First-principles data

According to HSE06, substitutional arsenic on the nitrogen site paired with the gallium self-interstitial in gallium(III) nitride (most favourable atomic arrangement for each defect charge) (remark: not checked against measurements) has a lowest principal value of the force dipole tensor at defect charge q = +3, Fermi level at the top of the valence band (positive when it dilates the crystal) of 34.2 eV, a middle principal elastic dipole moment at charge +3, Fermi level at VBM (sign convention: positive expands the crystal) of 41.7 eV and a highest principal component of the elastic dipole tensor, P<sub>max</sub> (charge state +3, Fermi level at the valence band maximum, positive for expansion of the host) of 42.2 eV.